Simulation summary

A slab model of the (110) surface of indium(III) nitride (≈8 Å thick, In → Ga substitution at the outermost In sites) was studied in DFT-PBEsol, where its vacuum work function equals 5.3 eV.
Within DFT-PBE, a (001)-oriented surface of Ru2GaBi (space group P21, monoclinic) (slab thickness = 10.1 Å) is found to have a vacuum work function of 4.0 eV.
An As_{Se} center (6-fold site) in a sheet of ordered Sb2Se1.5Te1.5 (1/6 substitution) was studied in DFT-r2SCAN, where its vacuum work function equals 5.3 eV.
The (10-10) surface of ScRuGe (space group P-62m) (5.9 Å film) was studied in DFT-r2SCAN, where its vacuum work function equals 3.9 eV.
A (100) film of GaSb (about 11 Å thick, with P for the outermost Sb) was studied in vdW-DF-cx, where its vacuum work function equals 4.5 eV.
The (001) surface of IrO2 (space group Pa-3) (12.2 Å film) was studied in revPBE, where its vacuum work function equals 5.3 eV.
Within DFT-PBEsol, an Al_{Ti} center in a sheet of ordered Zr0.5Ti0.5Se2 (+0.5% in-plane biaxial strain, 16.7% Al doping) is found to have a vacuum work function of 5.7 eV.
A (010)-oriented surface of Mg2Cu (space group Fddd, orthorhombic) (slab thickness = 4.5 Å) was studied in DFT-r2SCAN, where its vacuum work function equals 3.6 eV.
A (001)-oriented surface of TaW6 (space group C2/m, monoclinic) (slab thickness = 14.0 Å) was studied in DFT-PBEsol, where its vacuum work function equals 4.2 eV.
Within DFT-PBEsol, a slab model of the (0001) surface of ordered Hf0.25Ti0.75 (≈9 Å thick, Hf → Zr substitution at the outermost Hf sites) is found to have a vacuum work function of 4.4 eV.
Within r²SCAN+rVV10, a (10-10)-oriented surface of MoIr (space group R-3m, rhombohedral) (slab thickness = 6.3 Å) is found to have a vacuum work function of 4.7 eV.
A (100)-oriented surface of HfV3 (space group Cmmm, orthorhombic) (slab thickness = 9.2 Å) was studied in DFT-PBE, where its vacuum work function equals 3.3 eV.